corundum (aluminum oxide), nearest-neighbor Mg(Al)–N(O) pair, charge +1, spin 1/2, about C1 symmetry, nucleus: Mg with 5 O at 1.85 to 2.22 Å and 1 N at 2.15 Å, part of the defect, 2.15 Å from the atom with the most spin; PBEsol on HSE06 geometries; quadrupole coupling eQVzz/h of ²⁵Mg: -9.85 MHz; net spin on the atom (in its Voronoi cell): 0.012 electrons
Ge(100)-(2×1) + 1 H per dimer atom + 18.8 O/nm², 1.28 nm² cell; r²SCAN+rVV10 (remark: a rebuilt layer, which a real surface needn't reach); mean Bader charge before the modification (lifted surface Ge bonded to 4 O of the added atoms): 0.31 e; mean Bader charge after the modification (lifted surface Ge bonded to 4 O of the added atoms): 2.54 e
CH3CH(CH3)NCCH3* on Al-terminated NiAl(100); rev-vdW-DF2; net Bader charge on the adsorbate: -2.16 e; work function change on adsorption (one adsorbate per 1.0 nm²): -0.45 eV; highest harmonic wavenumber of the adsorbate: 3035 cm-1
ordered Mg0.5Zn0.5Se (#115), P(Se), an ordered alloy; r²SCAN+rVV10 with HSE06 band edges (remark: a further charge may be stable; this method missed its lab check); lowest stable charge: -1 e
gaseous Sr(C5Me5)2(thf)2, from the crystal with space group C2/c, 4 formula units per primitive cell; rev-vdW-DF2; lowest harmonic wavenumber: 15 cm-1
a free-standing (010) film of 6 cation layers cut from polar orthorhombic (Pca21) Hf0.5Zr0.5O2, polar axis c, Hf and Zr in alternate planes, 2×1 cell, bare, doped with 2 Y for Hf and 1 O vacancy per 53 Å² cell, dopants in the middle layers; r²SCAN+rVV10 (remark: not checked against measurements); mean effective coordination number of Y: 7.05; mean bond length of Y: 2.300 Å; mean Bader charge of Y: 2.25 e; shortest distance from Y to Y: 4.85 Å; shortest distance from Y to O vacancy: 1.78 Å; mean change in the bond vectors far from the dopants: 0.13 Å
amorphous In-Ga-Zn-O (In:Ga:Zn = 2:1:3), O atom (bonded to 1 In, 1 Ga and 1 Zn at 1.80 to 2.09 Å), defect-free, quenched sample 5; r2SCAN (remark: such values missed their lab check; a learned potential made the glass); quadrupole coupling C_Q of ¹⁷O: 5.00 MHz; field-gradient asymmetry η: 0.17
zinc-blende ZnSe (F-43m), Au on Zn's site, net spin 2 μB at charge +1 and 1 μB at charge 0; HSE06 (remark: from an extrapolated curve; such barriers missed their lab check, and real ones can be far lower); classical capture barrier from the configuration-coordinate curves (hole capture at charge 0): 0.00 eV; Marcus capture barrier (hole capture at charge 0): 0.00 eV